Simulation summary

crystal, space group, case, experiment, theory, remark, result
RuPdGe2Si2, R-3m, using the RuNiGe2Si2 cell parameters, -, WC, -, density of states N(E) averaged over approximately E_F ± 0.2 eV 0.375 states/eV per atom
W4NbMo5, P4/mmm, on the lattice of Ta4NbMo5, -, vdW-DF-C09, doubtful, density of states N(E) averaged over approximately E_F ± 0.2 eV 0.623 states/eV per atom
ditantalum silicide, I4/mmm, -, -, DFT-HSE06, -, density of states N(E) averaged over approximately E_F ± 0.2 eV 0.309 states/eV per atom; mean Fermi velocity ⟨v_F⟩ 7.416 10⁵ m/s; G_VRH 104.8 GPa; E_Hill 270.0 GPa; C11 325.7 GPa; C12 156.7 GPa
hexagonal tungsten carbide, P-6m2, -1.2% uniaxial strain parallel to [1-100], -, r²SCAN+SOC, -, "density of states N(E) averaged over approximately E_F ± 0.2 eV 0.128 states/eV per atom; strain energy per atom 3.145 meV/atom; σ (uniaxial, tension positive) -7.928 GPa"
2H-tantalum diselenide, P63/mmc, -2.4% uniaxial strain parallel to [1-100], -, rVV10, -, "density of states N(E) averaged over approximately E_F ± 0.2 eV 0.847 states/eV per atom; strain energy per atom 5.159 meV/atom; σ (uniaxial, tension positive) -3.026 GPa"
MoRh2Pt, Pmm2, -, -, DFT-PBEsol, -, density of states N(E) averaged over approximately E_F ± 0.2 eV 1.039 states/eV per atom; mean Fermi velocity ⟨v_F⟩ 3.528 10⁵ m/s
AuZn3, Pmm2, -, -, DFT (LDA), -, density of states N(E) averaged over approximately E_F ± 0.2 eV 0.227 states/eV per atom; mean Fermi velocity ⟨v_F⟩ 12.04 10⁵ m/s
Sb2Ga2Se3Te3, P2/m, applied [010]–[100] shear of +3.6%, -, rev-vdW-DF2, -, density of states N(E) averaged over approximately E_F ± 0.2 eV 0.358 states/eV per atom; strain energy per atom 2.774 meV/atom; τ_shear 0.883 GPa
Cd3GeO, Pm-3m, -, -, AM05, -, density of states N(E) averaged over approximately E_F ± 0.2 eV 0.365 states/eV per atom
InYS2, Cmme, -, -, BEEF-vdW, -, density of states N(E) averaged over approximately E_F ± 0.2 eV 0.168 states/eV per atom
CrFe3Se4, P-43m, -, -, r²SCAN+SOC, doubtful, density of states N(E) averaged over approximately E_F ± 0.2 eV 0.846 states/eV per atom; maximum spin magnetic moment on a single atom 3.212 μB; maximum absolute site-resolved orbital moment m_orb 0.088 μB
NbFeGa5, P4/mmm, -, -, SOGGA, -, density of states N(E) averaged over approximately E_F ± 0.2 eV 0.502 states/eV per atom
Ti5Ta, P-62m, -, -, DFT-HSE06, -, density of states N(E) averaged over approximately E_F ± 0.2 eV 0.941 states/eV per atom; G_VRH 45.76 GPa; E_Hill 123.7 GPa; C11 196.1 GPa; C12 134.4 GPa; C13 80.33 GPa
SrCaCu2As2, P-3m1, "uniaxial ε_[0001] = +1.5%, ε_⊥ = 0", -, DFT (LDA), -, density of states N(E) averaged over approximately E_F ± 0.2 eV 0.138 states/eV per atom
CoFe, P-3m1, -, "Fe0.5Co0.5 (alloy): ordered moment = 2.9 μB (for Fe, neutron diffraction)", TASK, not the ground state, density of states N(E) averaged over approximately E_F ± 0.2 eV 0.850 states/eV per atom; mean Fermi velocity ⟨v_F⟩ 3.049 10⁵ m/s; spin polarisation of the electronic states near the Fermi level -72.77 %; maximum spin magnetic moment on a single atom 2.870 μB
Ca3Ga4Pb2, C2/m, -, -, DFT-PBEsol, -, density of states N(E) averaged over approximately E_F ± 0.2 eV 0.317 states/eV per atom
W3Mo2Ru3, Pm, pressure: 20 GPa, -, TM, -, density of states N(E) averaged over approximately E_F ± 0.2 eV 0.937 states/eV per atom
MgIrLi2, I4/mmm, -, -, optB86b-vdW, doubtful, density of states N(E) averaged over approximately E_F ± 0.2 eV 0.473 states/eV per atom; mean Fermi velocity ⟨v_F⟩ 4.488 10⁵ m/s
Y2ScInSb4, I-4m2, -, -, DFT-r2SCAN, -, density of states N(E) averaged over approximately E_F ± 0.2 eV 0.277 states/eV per atom
PbCuTiH6, F-43m, -, -, AM05, -, density of states N(E) averaged over approximately E_F ± 0.2 eV 0.440 states/eV per atom; spin polarisation of the electronic states near the Fermi level 60.85 %; maximum spin magnetic moment on a single atom 0.440 μB
molybdenum diarsenide, Cmc21, (001)-plane biaxial strain: -2%, -, SCAN, -, density of states N(E) averaged over approximately E_F ± 0.2 eV 0.154 states/eV per atom
MgZnInAl2, I4mm, -, -, DFT-HSE06, -, density of states N(E) averaged over approximately E_F ± 0.2 eV 0.223 states/eV per atom
FeAuSb4, P2/m, (001)-plane biaxial strain: +3%, -, WC, -, density of states N(E) averaged over approximately E_F ± 0.2 eV 0.686 states/eV per atom; strain energy per atom 21.53 meV/atom; mean in-plane normal stress in the tension-positive convention 4.595 GPa
Ru4Rh, I4/m, -, -, DFT-r2SCAN, -, density of states N(E) averaged over approximately E_F ± 0.2 eV 0.958 states/eV per atom
TaFe6Ga, P4/mmm, -, -, TM, -, density of states N(E) averaged over approximately E_F ± 0.2 eV 0.525 states/eV per atom; spin polarisation of the electronic states near the Fermi level -41.67 %; maximum spin magnetic moment on a single atom 2.156 μB
Mn5Ni, P-62m, -, -, LDA (VWN), -, density of states N(E) averaged over approximately E_F ± 0.2 eV 1.297 states/eV per atom
eta-AuSn4, Ccce, +1.2% uniaxial strain parallel to [100], -, DFT-PBEsol, -, "density of states N(E) averaged over approximately E_F ± 0.2 eV 0.452 states/eV per atom; σ (uniaxial, tension positive) 0.594 GPa"
Hf2VW3, P4/mmm, using the Ta2VW3 cell parameters, -, DFT-r2SCAN, -, density of states N(E) averaged over approximately E_F ± 0.2 eV 1.202 states/eV per atom
Ni2CoTaO6, R3, -, -, OFR2, -, density of states N(E) averaged over approximately E_F ± 0.2 eV 0.497 states/eV per atom; spin polarisation of the electronic states near the Fermi level -64.38 %; maximum spin magnetic moment on a single atom 2.751 μB
Ti2MnRh2CoAl2, P-4m2, -, -, N12, -, density of states N(E) averaged over approximately E_F ± 0.2 eV 0.300 states/eV per atom
LaCrSi, P4/nmm, -, -, BLYP, -, density of states N(E) averaged over approximately E_F ± 0.2 eV 0.906 states/eV per atom; spin polarisation of the electronic states near the Fermi level -30.57 %; maximum spin magnetic moment on a single atom 2.083 μB
L10 NiPd, -, -, -, DFT (LDA), -, density of states N(E) averaged over approximately E_F ± 0.2 eV 1.619 states/eV per atom; mean Fermi velocity ⟨v_F⟩ 2.796 10⁵ m/s; spin polarisation of the electronic states near the Fermi level -71.29 %; maximum spin magnetic moment on a single atom 0.777 μB